Calculated properties

CH2CHCHCH adsorbed on Rh(100) was studied in rev-vdW-DF2, where its minimum adsorbate–surface C–Rh distance equals 2.01 Å, its internal C-H bond length of the adsorbate equals 1.10 Å and its largest C-C bond length inside the adsorbate equals 1.46 Å.